At the PBEsol+SOC level, intermetallic Y3FeIn (Pm-3m, #221) shows a density of states within about 0.2 eV of the Fermi level of 0.810 states/eV per atom.
According to LDA, intermetallic ScGa2Al2 (I4/mmm, #139) (on the lattice of YbGa2Al2) has a density of states within about 0.2 eV of the Fermi level of 0.580 states/eV per atom.
According to MS0, ordered Ga1.5Al0.5NAs (Pm, #6) (+2% biaxial strain in the (001) plane) has a density of states within about 0.2 eV of the Fermi level of 0.020 states/eV per atom.
According to r²SCAN, intermetallic TiMnFePt (F-43m, #216) (+0.75% biaxial strain in the (001) plane) (remark: doubtful) has a density of states within about 0.2 eV of the Fermi level of 0.464 states/eV per atom, a mean Fermi velocity of 3.004 10⁵ m/s, a spin polarisation near the Fermi level of 9.12 %, a largest spin moment on one atom of 3.745 μB, an orbital moment of the most magnetic element of 0.027 μB and an energy relative to the unstrained cell of 0.797 meV/atom.